Computed values

With PBEsol, we obtain for MgCdZn2S4 (space group Amm2) (remark: without LO-TO splitting) a highest zone-center phonon frequency of 349 cm-1.
With r²SCAN, we obtain for NbSSe (space group P63mc) a density of states within about 0.2 eV of the Fermi level of 0.880 states/eV per atom.
Calculations on Hf5C2N3 (space group C2/m) ((001) biaxial strain, ε = -1.5%) with PBE yield a lattice constant a of 10.59 Å, a lattice constant b of 3.193 Å, a lattice constant c of 7.970 Å, a density of 13.53 g/cm³, a mean distance to the nearest neighbour of 2.256 Å and a shortest distance from C to its first shell of neighbours of 2.246 Å.
With PBE, we obtain for Li3Sb (space group Fm-3m) (+1.2% biaxial strain in the (111) plane) a lattice constant a of 6.603 Å, a density of 3.290 g/cm³, a mean distance to the nearest neighbour of 2.834 Å, a shortest distance from Li to its first shell of neighbours of 2.833 Å, a longest distance from Li to its first shell of neighbours of 2.868 Å and a strain normal to the (111) plane of -0.021 %. As measured, unstrained Li3Sb (β, Fm-3m) has a density of 3.29 g/cm³. As measured, unstrained Li3Sb (β, cubic, Fm-3m) has a = 6.559 Å (high-temperature phase).